{"compound": "intermetallic V6FeIr", "space_group": "Pm-3", "system": "neutral N in an interstitial position (N_i), cell size N_atoms = 32", "method": "r²SCAN", "largest host-atom relaxation distance [angstrom]": 0.382}